Computed values

crystal & space group & case & theory & remark & mean Fermi speed [10⁵ m/s] \\
\hline
AuIn2 & P-3m1 & - & GGA-PBEsol & doubtful & 10.64 \\
NbN & Fm-3m & - & revPBE & - & 8.694 \\
AlVGe2 & R3m & under 5 GPa & TPSS & - & 2.377 \\
ordered AlP0.5Sb0.5 & R-3m & - & BLYP & doubtful & 9.271 \\